Calculated properties

Q: What does r2SCAN+rVV10 give for a single Fe adatom on Pt(100)?
A: The shortest adatom–Pt bond length at the global-minimum site is 2.44 Å, the elevation above the unadsorbed surface's outermost atom at the energetically lowest site is 1.45 Å, the net Bader charge at the lowest-energy adsorption site is 0.86 e and the magnitude of the adatom's Hirshfeld magnetic moment (spin only) at the lowest-energy site is 3.69 μ_B.

Q: What does r2SCAN meta-GGA give for interstitial H near the Ge(001)/SiO2 interface (z = 2.4 Å into a-SiO2 (z = 0 at interface 2), nearest bonded atoms 1 O at q = +1 and 1 H at q = -1) (remark: one site in one model; one charge is only metastable; the defect moves or rebonds away from this site; the same calculation in HSE06 missed its lab check)?
A: The defect level (0/-1) above E_V of germanium is -0.87 eV.

Q: What does RPBE//rev-vdW-DF2 give for the reaction Al(CH3)3* → Al(CH3)2* + CH3* on Al-terminated γ-TiAl(110) precovered with 17.5 Al per nm² (1.37 nm² surface supercell) (remark: an adsorbed state may be short-lived)?
A: The E_a from the adsorbed reactant is 0.01 eV and the reverse E_a relative to isolated adsorbed products is 0.23 eV.

Q: What does HSE06 hybrid DFT give for Al on Ti's site next to Y on Ti's site in anatase TiO2 (I41/amd) (charge -1, spin 1/2, about Cs symmetry, nucleus: Ti with 6 O at 1.83 to 2.16 Å, 2.16 Å from the atom with the most spin) (remark: this charge is never the stable one)?
A: The principal value of A(⁴⁷Ti) with the smallest magnitude is 2.44 MHz, the ⁴⁷Ti principal hyperfine coupling constant (intermediate in magnitude) is 2.75 MHz, the ⁴⁷Ti hyperfine matrix eigenvalue with the largest absolute value is 3.00 MHz and the core correction A_1c to the isotropic ⁴⁷Ti HFCC is -0.90 MHz.

Task: estimate the DD-r2SCAN result for Ca incorporated on the Ga sublattice in β-Ga2O3 (C2/m, #12) (on Ga bonded to 6 O at 2.00 Å on average, magnetization 2 μB per cell at charge +1 and 1 μB per cell at charge 0, not the lowest-energy form at charge 0) (remark: the carrier changes its orbital on the way; from an extrapolated curve; such barriers missed their lab check, and real ones can be far lower).
Answer: classical activation energy for electron capture at charge +1, from the CC diagram 1.41 eV

Task: estimate the r2SCAN molecular dynamics result for the recoil ejection of N from the surface of bare cubic TaN(100) (kick 50° from the outward normal at a random open azimuth to the N atom, which has 5 N-Ta bonds to the surface and is outermost, 0.77 nm² cell at 0 K, one trajectory after a recoil of 11.22 eV).
Answer: surface-normal KE of N (t = 6.67 fs) 4.59 eV, surface-normal KE of N (t = 13.05 fs) 4.78 eV, surface-normal KE of N (t = 19.12 fs) 3.52 eV, surface-normal KE of N (t = 28.3 fs) 1.72 eV, surface-normal KE of N (t = 39.39 fs) 0.93 eV and surface-normal KE of N (t = 55.92 fs) 0.59 eV

Task: estimate the HSE06 hybrid DFT result for Ti incorporated on the Hf sublattice next to N at an interstitial site in monoclinic HfO2 (P2_1/c, #14) (net magnetization 1 μB (q = +2), 0 μB (q = +1)).
Answer: (2+/+) CTL above the VBM 1.91 eV and (2+/+) CTL below the CBM 3.81 eV

Q: What does HSE06 on r2SCAN geometries give for an O atom (bonded to 1 In and 3 Zn; 3.07 Å from the defect) at an O vacancy with one H 2.9 Å away (charge -1; as H on metal; the missing O was bonded to 4 Zn; the metals nearest to the vacant site are Zn at 1.5 Å, Zn at 1.6 Å, Zn at 1.8 Å, Zn at 2.3 Å and Zn at 3.2 Å) in amorphous In-Zn oxide (In:Zn = 1:2) (remark: such values missed their lab check; a learned potential made the glass; it may ionize in a larger cell; metals trap two of the electrons, and in HSE06 such forms are almost never as stable as charge +1)?
A: The ¹⁷O C_Q is -3.32 MHz.

Task: estimate the r2SCAN meta-GGA result for B substituting for Ga at an undissociated screw dislocation in As1 Ga1 (F-43m, #216) (Burgers vector 1/2⟨110⟩, line along ⟨110⟩, core structure: glide set, reconstructed with a double period, one defect per 16.0 Å of line) (remark: not checked against measurements).
Answer: 0/-1 charge-state transition energy at the dislocation core, referenced to the bulk valence band edge 0.73 eV

Task: estimate the ωB97M-V//ωB97X-D3(BJ) result for the gas-phase dissociation CoCp(CO)(NCMe)⁺ → CoCp(CO)⁺ + MeCN (NCMe: acetonitrile) (remark: not checked against measurements; the double hybrid and the other functionals disagree; a ground state's spin is unsure).
Answer: dissociation energy (T = 0 K) 2.05 eV

Task: estimate the harmonic transition-state theory on RPBE//rev-vdW-DF2 result for the decomposition of surface-bound SiCl3CH3 to surface-bound SiCl2CH3 and chlorine adatom on Co(0001) (remark: further bonds break past the saddle).
Answer: log10 of the site-normalized backward rate constant in s⁻¹ at unit coverages, 300 °C -3.4 and log10 of the reaction probability per incident gas molecule at 300 °C -16.0

Task: estimate the ωB97X-D3(BJ) result for the pre-reactive complex for the protonolysis reaction AlH(CH3)2 + CH3CH2OH → Al(CH3CH2O)(CH3)2 + H2 in the gas phase (multiplicity = 1).
Answer: internuclear distance R(H–H) of the bond created by the reaction 2.66 Å and H–H Mayer bond order (bond formed in the reaction) 0.00

Task: estimate the transition-state theory on r2SCAN+rVV10 result for an isolated platinum adatom on the (110) surface of tungsten subjected to 1.5% tensile biaxial strain (remark: not checked against measurements).
Answer: adatom hop rate per path along the easy diffusion direction at 25 °C 17 s⁻¹, adatom hop rate per path along the easy diffusion direction at 100 °C 2200 s⁻¹, adatom hop rate per path along the easy diffusion direction at 250 °C 540000 s⁻¹ and adatom hop rate per path along the easy diffusion direction at 400 °C 1.1e+07 s⁻¹

Q: What does rev-vdW-DF2//r2SCAN+rVV10 give for ZrCp(NMe2)3 adsorbed on fluorinated rutile SnO2(110), with 4.7 terminal F and 4.7 bridging F per nm² (coverage 0.78 per nm², reacted: its Zr on 2 F, rearranged, and in the adsorbate 5 Zr-C bonds opened and 1 C-N bond formed) (remark: not checked against measurements; electrons probably enter the slab's conduction band, so it's sensitive to the cell and method; depends on the slab's thickness; other products may be lower)?
A: The E_ads for reactive adsorption from the gas phase (negative if exothermic) is -3.72 eV.

Q: What does PBE0-D3(BJ) on r2SCAN+rVV10 geometries give for the reaction Zn-O + HF → Zn-F + H-O of one molecule with one Zn-O bond in Zn2SiO4 glass (at a representative 2.09 Å Zn–O bond, with the attacked Zn coordinated by 4 O, and the leaving O by 1 Si and 3 Zn at 89°, 104° and 121° to that bond) (remark: a learned potential made the glass)?
A: The theoretical Γ-point band gap of the cell before the molecule is introduced is 4.84 eV.

Q: What does r2SCAN with a full core hole give for an O atom (neighbours Ga at 1.83 Å (which has 4 O), Zn at 1.97 Å (4 O), In at 2.08 Å (4 O)) in amorphous 1:3:2 indium-gallium-zinc oxide (non-defective cell, melt-quench realization 7, spectrum broadened by 1 eV, photon energies calibrated using the experimental ZnO peak) (remark: such values missed their lab check; a learned potential made the glass)?
A: The O K-edge XANES onset energy at σ = 0.25 Mb is 532.15 eV, the O K-edge absorption centroid position in the 528–548 eV window is 538.40 eV, the oxygen K-edge absorption peak energy (1st of 3 peaks) is 533.7 eV, the O K-edge XAS peak position (peak 2 of 3) is 536.6 eV and the position of the 3rd of 3 oxygen K-edge X-ray absorption peaks is 545.3 eV.

Task: estimate the PBE0-D3(BJ) on r2SCAN+rVV10 geometries result for the reaction In-O + NH3 → In-NH2 + H-O of one molecule with one In-O bond in InGaZnO4 glass (reaction at one typical 2.19 Å bond, where the attacked In has 6 O ligands and the departing O binds 4 In at 108°, 112° and 139° to that bond) (remark: the same calculation in r2SCAN+rVV10 missed its lab check on reaction energies; a learned potential made the glass; other bonds change too; the search is unsure in glasses with a metal; the attacked bond doesn't fully break).
Answer: ΔE_r with respect to the isolated gas molecule and the empty glass host (exothermic if < 0) 1.54 eV

Task: estimate the r2SCAN on HSE06 geometries result for Bi on Al's site in alpha-Al2O3 (R-3c) (charge +1, spin 1/2, about C3 symmetry, nucleus: Al with 6 O at 1.84 to 1.98 Å, 3.23 Å from the atom with the most spin, mean of 3 alike).
Answer: ²⁷Al quadrupolar coupling constant 3.10 MHz and local spin population from Voronoi analysis -0.001 electrons

Q: What does r2SCAN meta-GGA give for an O atom (bonded to 3 Ga; 3.16 Å from the defect) at an O vacancy (charge 0; the missing O was bonded to 3 Ga; nearest metals Ga at 1.4 Å, Ga at 1.8 Å, Ga at 2.2 Å, Ga at 3.4 Å and Ga at 3.4 Å) in indium gallium oxide (amorphous, 1 In per 5 Ga) (remark: such values missed their lab check; a learned potential made the glass)?
A: The ¹⁷O C_Q is 4.03 MHz and the η_Q is 0.77.

Q: What does r2SCAN+rVV10 give for the clean Al(100) surface after uptake of 12.6 Br atoms/nm² (surface unit cell of 1.27 nm²) (remark: a rebuilt layer, which a real surface needn't reach)?
A: The mean q_Bader(Al) before modification, lifted surface Al bonded to 4 added Br atoms is 0.00 e and the mean Bader charge of lifted surface Al bonded to 4 Br from the added atoms, after modification is 2.37 e.

Task: estimate the r2SCAN+rVV10 on rev-vdW-DF2 geometries result for an ordered monolayer of the carboxylic acid C3H6O2 (R-COOH → RCOO* + ½ H2, R = ethyl) on pristine Ag(111) (Γ = 5.56 molecules nm⁻², 2/cell) (remark: this kind of calculation missed its lab check; such changes were mostly too negative).
Answer: work function shift relative to the uncoated surface -0.15 eV

Task: estimate the r2SCAN+rVV10 result for the band of the Si-N stretch of NH2 bonded to Si (mixed with the motion of the slab's own bonds; the higher in wavenumber of 2 such; 2 modes per cell) at the reacting site before the step N-H* + N-Hf(NH2)3* → (N)2Hf(NH2)2* + NH3 (earlier: HfCl4 binds at N-H and loses Cl as HCl, then NH3 replaces the grafted group's Cl with NH2, releasing HCl (three times)) on β-Si3N4(0001) surface terminated with 6.0 NH2 and 6.0 NH per nm² (1.5 nm² supercell) (remark: such values missed their lab check in r2SCAN+rVV10; less sure, as it couples to atoms that were held).
Answer: lowest harmonic frequency in the band 853 cm⁻¹ and upper end of the band's harmonic frequency range 865 cm⁻¹

Q: What does CCSD(T)//ωB97X-D3(BJ) give for the gas-phase dissociative ionization e⁻ + SiF2(OtBu) → SiF2⁺ + OtBu + 2 e⁻ (remark: not checked against measurements)?
A: The thermodynamic threshold energy at 0 K is 13.75 eV.

Task: estimate the r2SCAN meta-GGA result for diffusion of the Si vacancy along the coincidence interface of tetragonal MoSi2(110) with N-terminated WC-type TaN(0001) (4:9 heterointerface supercell, azimuthal angle 0.1°, misfit strain of 2.8% and 2.5% accommodated in TaN) (remark: this method missed its lab check; an idealized interface).
Answer: E_seg relative to the same defect in bulk MoSi2 (negative = bound) -1.13 eV

Q: What does HSE06 hybrid DFT give for a V_O–2H complex near the a-HfO2/a-SiO2 interface in model 2 (distance from interface 1 into the amorphous HfO2: 0.3 Å) (remark: one site in one model; the passivant doesn't stay bonded at the defect; includes a wider rearrangement of the stack; an unsure charge correction; its depth differs with its charge; this method missed its lab check)?
A: The +4/+2 trap level above the valence band edge of amorphous HfO2 is 2.77 eV.

Task: estimate the DFT (PBEsol) result for a cluster of 4 cobalt atoms on the (101) face of α-cristobalite SiO2 bearing 4.9 NH2 groups per square nanometer (putative global minimum, unreacted with the surface) (remark: the same calculation in r2SCAN+rVV10 missed its lab check; may include a change of the surface itself; rests on an intact structure that is metastable against reacting with the surface; the surface is metastable, as it has a lower form; the flat form isn't level).
Answer: average adatom–adatom binding energy per atom of the cluster, isolated-adatom reference (positive = attractive) 0.85 eV, adatom detachment energy (one atom, final state an isolated adatom) 1.76 eV, energy per atom relative to the bulk metal 2.66 eV, E_b = (E_slab + n E_atom − E_cluster/slab)/n 3.16 eV and dissociation energy into adsorbed 2-atom and 2-atom clusters 2.51 eV

Q: What does HSE06 on r2SCAN+rVV10 geometries give for cation-codoped polar orthorhombic Hf0.5Zr0.5O2 containing Sc (6.25% of cation sites) and W (3.12% of cation sites) (zero stress, single Zr15Hf14Sc2WO64 SQS, homogeneous polarization switching via the tetragonal phase)?
A: The theoretical band-gap energy (at the transition state) is 4.1 eV.

Q: What does HISS give for an O-vacancy defect with SH added, near the a-Al2O3/a-InGaZnO4 heterointerface (distance from interface 1 into the amorphous InGaZnO4: 0.2 Å) (remark: one site in one model; shallow levels aren't counted; the passivant doesn't stay bonded at the defect; a more oxidized form may be more stable)?
A: The thermodynamically stable charge state with E_F at the valence band maximum of amorphous InGaZnO4 is 5 e.

Q: What does r2SCAN+rVV10 give for wurtzite ZnO with La on 4.17% of the cation sites and compensating vacancies on 2.08% of the cation sites (stress-free, one quasi-random Zn45La2O48 cell, uniform polarization reversal through the layered hexagonal structure) (remark: this method missed its lab check; real films switch at far lower fields)?
A: The theoretical intrinsic coercivity from the steepest slope of the polarization-reversal path, forward is 17.6 MV/cm and the backward-switching intrinsic E_c, from the steepest gradient of the energy–polarization path is 19.1 MV/cm.

Task: estimate the r2SCAN meta-GGA result for IrO2 (P42/mnm) (rutile-type structure, in tension along [110], other stresses relaxed).
Answer: transverse strain ε_⊥ orthogonal to [001] and the load under an applied tensile strain of 1% 0.0 %, transverse strain ε_⊥ orthogonal to [001] and the load under an applied tensile strain of 2.5% -0.1 %, transverse strain ε_⊥ orthogonal to [001] and the load under an applied tensile strain of 5% -0.1 %, transverse strain ε_⊥ orthogonal to [001] and the load under an applied tensile strain of 7.5% -0.2 %, transverse strain ε_⊥ orthogonal to [001] and the load under an applied tensile strain of 10% -0.2 % and transverse strain ε_⊥ orthogonal to [001] and the load under an applied tensile strain of 12.5% -0.3 %

Q: What does HISS give for Bi incorporated on the La sublattice in hexagonal La2O3 (P-3m1, #164) (spin-polarized, total moment 0 μB at charge state 0 and 1 μB at charge state -1, not the lowest-energy structure but a metastable one at charge state 0) (remark: one charge is never the lowest (negative U); this method missed its lab check)?
A: The (0/-) CTL above the VBM is 4.62 eV and the (0/-) CTL below the CBM is 1.27 eV.

Q: What does RPBE on r2SCAN geometries give for Zr incorporated on the Nb sublattice in Nb1 Si2 (P6_222, #180) (Δμ_i ≤ 0 and vacancy E_f ≥ 0 as the only bounds on the rich limits, no limits from other compounds) (remark: not checked against measurements)?
A: The Zr impurity formation energy in the Nb-rich limit, referenced to bulk Zr is 0.12 eV and the Zr impurity formation energy in the Si-rich limit, referenced to bulk Zr is -1.46 eV.